DFT results

According to DFT-PBE, ordered W0.5Mo0.5 (space group Cmmm, no. 65) (-2.4% biaxial strain in the (001) plane) has a lattice parameter a of 3.099 Å, a b-axis length of 4.393 Å, a unit cell dimension c of 4.576 Å, a calculated density of 14.92 g/cc, an average nearest-neighbour interatomic distance of 2.688 Å and a shortest Mo–neighbor distance in the first coordination shell of 2.688 Å. According to DFT-PBE, CTiO4 (space group Pmn21) has a me* of 1.56 m_0.